We ran HSE06+D3(BJ) on P substituting for S (3-fold site) in Sb2STe2 [Cm] (1 in 6) and found that its calculated energy separation between the highest filled and lowest empty states is 0.000 eV. When ordered BiSbS$_{1.5}$Te$_{1.5}$ [P2/m] is calculated with HSE06+D3, the average spacing between neighboring layers is 10.27 Å. We ran r²SCAN-L on Fe substituting for Ir (site 1 of 3) in La2Ir4RhGe3 [C222] (1 in 12) and found that its density of electronic states g(E) within roughly 0.4 eV on either side of the Fermi level is 0.616 states/eV per atom. We ran PBEsol on Ti5TaN6 [C2/m] and found that its ΔH$_f$ is -1.80 eV per atom. We ran HSE06 on a (10$\bar{1}$0) slab of ordered Ba$_{0.5}$Ca$_{0.5}$F [R$\bar{3}$m] (thickness t = 3.8 Å) and found that its E$_{vac}$ − E$_F$ is 2.42 eV. We ran DD-RSH-CAM on α-LiGaO$_2$ and found that its calculated band-gap energy is 7.47 eV. As measured, LiGaO2 (orthorhombic, Pna21) has a band gap of 5.6 eV. When MgY$_4$In$_3$ [I4/mmm] is calculated with PBEsol, the average volume per atom is 25.6 Å^3/atom. We ran r2SCAN on Sn4Si2Ge5N [Amm2] (far pair) and found that its unit cell dimension a is 11.99 Å, its length of lattice vector b is 8.434 Å, its unit-cell parameter c is 12.32 Å and its d$_{min}$(N–N) is 4.521 Å. When a neutral Si vacancy in LaAu2GaSi [P4/nmm] (40-atom cell) is calculated with HSE06, the density of electronic states g(E) within roughly 0.4 eV on either side of the Fermi level is 0.332 states/eV per atom. We ran PBEsol on a (100) slab of Zr$_4$NS [I4$_1$md] (thickness t = 7.9 Å) and found that its density of electronic states g(E) within roughly 0.2 eV on either side of the Fermi level is 0.975 states/eV per atom. We ran LDA on Ca$_2$SnS$_3$O [Pmc2$_1$] (remark: doubtful: it includes the strain energy of another functional's geometry) and found that its E$_{mix}$ (ref. Ca$_2$SnO$_4$ and Ca$_2$SnS$_4$, both Pbam) is 180.1 meV per atom. When a thin film exposing the (001) face of Co$_2$Pt (around 11 angstroms thick, outermost cobalt swapped out for iron) is calculated with r2SCAN (remark: doubtful), the near-E$_F$ spin polarization is -67.87 %. When a (11$\bar{2}$0) slab of RbLaSe$_2$ [R$\bar{3}$m] (thickness t = 17.6 Å) is calculated with N12, the ionization potential is 3.96 eV. When tungsten at the molybdenum position (site 3 of 3) in a sheet of Mo3ReS10Ta (1 in 6) is calculated with HISS, the ionization potential is 5.86 eV. When Hf3VS2Se6 [Cm] is calculated with HISS, the calculated band-gap energy is 0.00 eV. We ran r2SCAN on a (11$\bar{2}$0) slab of Sc$_2$SbTe [R$\bar{3}$m] (thickness t = 8.2 Å) and found that its calculated band-gap energy is 0.00 eV. We ran PBEsol on Mg$_4$ZrAg$_5$ [P4/mmm] and found that its density of electronic states g(E) within roughly 0.2 eV on either side of the Fermi level is 0.457 states/eV per atom, its Hill-averaged shear modulus G$_H$ is 23.08 GPa, its VRH Young's modulus is 63.11 GPa, its stiffness matrix element C11 is 85.32 GPa, its stiffness matrix element C12 is 75.38 GPa and its stiffness matrix element C13 is 75.98 GPa. When KTlSe3 [Cmc21] is calculated with r²SCAN+SOC, the electron effective mass m* is 0.26 m₀. When Hf substituting for Ca in CaY$_2$InN [P4/mmm] (Hf doping level: 16.7%) is calculated with AM05, the density of electronic states g(E) within roughly 0.4 eV on either side of the Fermi level is 0.305 states/eV per atom. When a sheet of ZrP2O6F2 [P-3m1] (2 layers) is calculated with rVV10, the calculated direct band gap is 4.159 eV. When the (11-20) surface of MgPbF6 [R-3] (10.6 Å film) is calculated with HSE12, the ionization potential is 11.26 eV. We ran HSE06 on TiIrRhIn [I-4m2] and found that its density of electronic states g(E) within roughly 0.4 eV on either side of the Fermi level is 0.222 states/eV per atom. We ran r2SCAN on a (110) slab of Ra$_2$CaWO$_6$ [Fm$\bar{3}$m] (thickness t = 12.0 Å) and found that its calculated direct band gap is 3.069 eV. When a (11$\bar{2}$0) slab of ScSe [P$\bar{6}$m2] (thickness t = 16.3 Å) is calculated with r2SCAN, the mean nearest-neighbour distance is 2.708 Å, the separation of the film's two opposite outermost atomic planes is 14.98 Å and the minimum atomic pair distance r$_{min}$ is 2.617 Å.